DFT results

| Compound | Symmetry | System | Theory | Remark | Result |
|---|---|---|---|---|---|
| Si | Fd3̄m | Bi substituting for Si at the 30° Shockley partial, Burgers vector 1/6⟨112⟩, line along ⟨110⟩, glide plane (111), core structure: glide set, with its core atoms paired along the line, one defect per 15.4 Å of line | r2SCAN | this method missed its lab check | binding energy to the dislocation (positive if they attract, charge +1) 0.33 eV |
| SiC | P6₃mc | interstitial hydrogen at the basal 90° Shockley partial with an silicon core, 4H polytype, Burgers vector 1/3⟨1-100⟩, line along ⟨11-20⟩, glide plane (0001), core structure: glide set, with the single-period reconstruction, one defect per 12.3 Å of line | HSE06 on r2SCAN geometries | the same calculation in r2SCAN missed its lab check in Si; the clean core has a lower form, which was corrected for | binding energy to the dislocation (positive if they attract, charge +1) 1.42 eV; binding energy to the dislocation (positive if they attract, charge -1) 1.14 eV |
| GaAs | F4̄3m | Zn interstitial at the As-core 90° Shockley partial dislocation, Burgers vector 1/6⟨112⟩, line along ⟨110⟩, glide plane (111), core structure: glide set, with the double-period reconstruction, one defect per 16.0 Å of line | HSE06 on r2SCAN geometries | the same calculation in r2SCAN missed its lab check in Si; the core shifts or is rebuilt, so it depends on the defects' spacing; includes the potential of a charged line, which depends on the cell | binding energy to the dislocation (positive if they attract, Fermi level 0.25 eV above the valence band) 0.55 eV; binding energy to the dislocation (positive if they attract, Fermi level 1.11 eV above the valence band) 3.08 eV |
| Mo | Im3̄m | Re_Mo at the 1/2⟨111⟩ edge dislocation, b = 1/2⟨111⟩, line direction ⟨112⟩, slip plane (110), defect spacing of 7.7 Å along the line | r2SCAN on PBEsol geometries | this method missed its lab check in other metals | binding energy to the dislocation (positive if they attract) 0.30 eV |
| Cu | Fm3̄m | Os_Cu at the 1/2⟨110⟩ edge dislocation, b = 1/2⟨110⟩, line direction ⟨112⟩, slip plane (111), defect spacing of 8.7 Å along the line | PBEsol | the same calculation in r2SCAN missed its lab check | binding energy to the dislocation (positive if they attract) 0.05 eV |